First-principles data

| formula | space group | system | functional | remark | result |
|---|---|---|---|---|---|
| the aqueous cleavage of the Si-O bond of Si((CH2)3NH2)(OH)2-OSiH3 (a cluster model of a low-k film or a silane's monolayer) by acid hydrolysis with H3O⁺ | - | 3 further explicit waters, etchant at 1 mol/L, associative path | r2SCAN-D4/SMD//B3LYP-D4 | this method missed its lab check | Gibbs energy barrier at 25 °C (largest rise from the reactants or any minimum reached first) 84.9 kJ/mol; log10 of the Eyring rate per bond in s⁻¹ (25 °C, 1 mol/L of etchant) -2.1 |
| 6-coordinate surface site on α-AlF3(01-12) | - | reaction Al* + 3 F* + 3 iPrOH(g) → Al vacancy + Al(OiPr)3(g) + 3 HF(g) at a top Al atom (originally bonded to 6 F), 1.92 nm² surface cell | ωB97M-V//r2SCAN+rVV10 | r2SCAN+rVV10 missed its lab check on which materials etch | overall reaction energy per atom removed 6.94 eV |
| α-cristobalite SiO2(101) with a single-silanol density of 4.9 nm⁻² | - | reaction Zn-O-H* + Zr(NMe2)4 → Zn-O-Zr(NMe2)3* + HNMe2 (next cycle's ligand exchange; following O-H* + ZnMe2 → O-ZnMe* + CH4 and then O-ZnMe* + H2O → O-Zn(OH)* + CH4; the grafted Zn is bonded to one O and one OH of the surface), 1.63 nm² supercell | r2SCAN+rVV10 | - | length of the new Zr-O bond in the product 1.90 Å |
| In-Ga-Zn oxide (amorphous, 10:1:1 metal atomic ratio) | - | O atom (bonded to 3 In and 1 Ga; 3.26 Å from the defect) at an O vacancy (charge +2; the missing O was bonded to 4 In; nearest metals In at 2.0 Å, In at 2.2 Å, In at 2.3 Å, In at 2.3 Å and Ga at 3.4 Å) | LAK on r2SCAN geometries | such values missed their lab check; a learned potential made the glass | quadrupole coupling C_Q of ¹⁷O -2.03 MHz |
| hydroxylated β-Ga2O3(010) facet with 5.8 terminal OH and 5.8 bridging OH per square nanometre | - | reaction O-H* + Sn(NMe2)4 → O-Sn(NMe2)3* + HNMe2 (first ligand exchange), 1.37 nm² supercell | r2SCAN+rVV10 | charges from the smooth valence density | Bader charge of the reacting O atom at the transition state -1.30 e; Bader charge of the reacting H atom at the transition state 0.56 e; Bader charge of the reacting Sn atom at the transition state 2.13 e; Bader charge of the reacting N atom at the transition state -1.25 e |
| copper | Fm-3m | brittle cleavage along a (111) sheet of Ru solutes occupying Cu lattice sites, Γ_Ru = 18.09 nm⁻² (1 per primitive 2D cell), cell charge q = 0, cleaved between atomic planes spaced by 2.06 Å | DFT-r2SCAN | - | largest atomic magnetic moment (at a rigid opening of 0.45 Å) 0.48 μB; largest atomic magnetic moment (at a rigid opening of 0.65 Å) 0.51 μB; largest atomic magnetic moment (at a rigid opening of 0.9 Å) 0.55 μB; largest atomic magnetic moment (at a rigid opening of 1.4 Å) 0.61 μB; largest atomic magnetic moment (at a rigid opening of 2.2 Å) 0.63 μB; largest atomic magnetic moment (rigidly separated, far apart) 0.61 μB |
| HfO2 | Pca21 | La on Hf's site next to La on Hf's site, charge -1, spin 1/2, about C1 symmetry, nucleus: O with 2 Hf at 1.99 to 2.13 Å, 1 O at 2.25 Å and 1 La at 2.58 Å, 2.25 Å from the atom with the most spin | DFT-HSE06 | this charge is never the stable one; the defect's images may have set the spin's place; the electron may be partly the host's own | principal ¹⁷O hyperfine value (smallest in size) 18.4 MHz; principal ¹⁷O hyperfine value (middle in size) 20.0 MHz; principal ¹⁷O hyperfine value (largest in size) -186 MHz; core-polarization part of the isotropic ¹⁷O hyperfine coupling 58.6 MHz |
| an O vacancy near the interface of orthorhombic Hf0.5Zr0.5O2(100) on amorphous Al2O3 | - | 0.7 Å into the amorphous Al2O3 from interface 1, at a site bonded to 2 Al + 1 Hf, Fermi level at the VBM of orthorhombic Hf0.5Zr0.5O2, against O2 molecules | DFT-r2SCAN | one site in one model; not checked against measurements | formation energy (charge +1) 2.70 eV; formation energy (charge 0) 6.74 eV |
| hafnium zirconate | Pc | interstitial H paired with an Al-on-Zr substitution, polar orthorhombic phase, Hf and Zr in alternate (001) planes, charge +1, spin 1/2, about C1 symmetry, nucleus: O with 1 Zr at 2.04 Å, 1 Hf at 2.11 Å and 1 O at 2.28 Å, with the most spin | DD-PBE0 on HSE06 geometries | a lower, rearranged state exists | isotropic ¹⁷O hyperfine coupling a -39.6 MHz; axial ¹⁷O hyperfine coupling b (A∥ = a + 2b) -94.9 MHz; quadrupole coupling eQVzz/h of ¹⁷O -10.2 MHz; net spin on the atom (in its Voronoi cell) 0.600 electrons |
| bare GaAs(110) | - | C atom (bonded to 3 H and C; one of 2 alike) of intact adsorbed AlMe2(OiPr), coverage 0.74 per nm² | r2SCAN ΔSCF on r2SCAN+rVV10 geometries | not checked against measurements | core-level C 1s binding-energy shift (relative to C bonded to 3 H and C in gaseous AlMe2(OiPr)) -0.71 eV; initial-state part of the C 1s shift (relative to C bonded to 3 H and C in gaseous AlMe2(OiPr)) 0.74 eV; final-state (screening) part of the C 1s shift (relative to C bonded to 3 H and C in gaseous AlMe2(OiPr)) -1.45 eV |
| TiN(111) surface with a complete O layer in place of the next N layer and H on a third of the O atoms | - | band of the antisymmetric Ti-O stretch of O bonded to Mo and three Ti (one mode per cell) at the reacting site after the step O-H* + MoO2Cl2 → O-MoO2Cl* + HCl, cell area 0.9 nm² | DFT-PBEsol | not checked against measurements; an idealized termination; the product may have lower forms | infrared intensity (per cell, field normal to the surface) 0.6 km/mol |
| In-Ga-Zn oxide (amorphous, 5:1:3 metal atomic ratio) | - | Zn atom (bonded to 4 O; to 5 O without the defect; 2.27 Å from the defect) at an O vacancy (charge +2; the missing O was bonded to 1 In and 3 Zn; nearest metals Zn at 2.2 Å, In at 2.2 Å, Zn at 2.3 Å, Zn at 2.3 Å and In at 2.8 Å) | LAK on r2SCAN geometries | such values missed their lab check; a learned potential made the glass | quadrupole coupling C_Q of ⁶⁷Zn 12.7 MHz |